Simulation summary

Q: What does DFT-PBEsol give for PdTe2 (P-3m1) (-2.25% uniaxial strain along [0001], other dimensions held)?
A: The electronic density of states near the Fermi level (within about 0.2 eV) is 0.484 states/eV per atom, the average electron speed at the Fermi level is 6.849 10⁵ m/s, the strain energy per atom is 3.317 meV per atom and the uniaxial stress (tension positive) is -1.970 GPa.

Q: What does MS1 give for Sr5Mg (P4/mmm)?
A: The electronic density of states near the Fermi level (within about 0.2 eV) is 1.129 states/eV per atom.

Task: estimate the DFT-HSE06 result for LuTaP2 (P6_3/mmc).
Answer: electronic density of states near the Fermi level (within about 0.2 eV) 0.043 states/eV per atom, Voigt–Reuss–Hill shear modulus 89.17 GPa, Young's modulus (Voigt–Reuss–Hill average) 222.0 GPa, C11 249.9 GPa, C12 100.0 GPa and C13 90.95 GPa

Task: estimate the DFT-PBEsol result for PdPt3Se4 (C2/m).
Answer: electronic density of states near the Fermi level (within about 0.2 eV) 0.505 states/eV per atom